Calculated properties

Within RPBE, ordered S-for-P substitution (1 per 8 P sites) in InP (indium phosphide) in F4̄3m, No. 216 (neutral In₈P₇S supercell, space group F4̄3m, uniaxial tension along [111], all other stress components relaxed) is found to have a true tensile stress (at 12.5% tensile strain) of 6.69 GPa and a true tensile stress (at 15% tensile strain) of 6.56 GPa.
RuSi (ruthenium monosilicide) in Pm3̄m, No. 221 (under uniaxial strain perpendicular to (100), in-plane lattice parameters fixed) was studied in r2SCAN (remark: run without spin, though a magnetic state lies lower at the highest stress), where its true tensile stress (at 1.2% tensile strain) equals 6.20 GPa, its true tensile stress (at 3% tensile strain) equals 14.5 GPa, its true tensile stress (at 6% tensile strain) equals 26.1 GPa and its true tensile stress (at 9% tensile strain) equals 34.3 GPa.
Ordered S-for-W substitution (1 per 16 W sites) in W (tungsten) in Im3̄m, No. 229 (neutral W₁₅S supercell, space group P4mm, uniaxial tension along [100], all other stress components relaxed) was studied in r2SCAN (remark: the cell distorts with no load, and only one orientation of that was followed), where its true tensile stress (at 1% tensile strain) equals 3.48 GPa, its true tensile stress (at 2.5% tensile strain) equals 8.21 GPa, its true tensile stress (at 5% tensile strain) equals 14.9 GPa, its true tensile stress (at 7.5% tensile strain) equals 20.2 GPa, its true tensile stress (at 8.8% tensile strain) equals 21.9 GPa and its true tensile stress (at 10% tensile strain) equals 23.1 GPa.
Co (cobalt) in P6₃/mmc, No. 194 ([0001] tensile test at a constant confining pressure of 4 GPa, other stresses relaxed, stress and strain measured from the hydrostatically compressed state) was studied in PBEsol (remark: past the first instability in PBEsol), where its true tensile stress (at 12.5% tensile strain) equals 36.1 GPa, its true tensile stress (at 15% tensile strain) equals 39.6 GPa, its true tensile stress (at 17.5% tensile strain) equals 41.9 GPa, its true tensile stress (at 20% tensile strain) equals 43.5 GPa, its true tensile stress (at 22.5% tensile strain) equals 44.2 GPa and its true tensile stress (at 25% tensile strain) equals 44.5 GPa.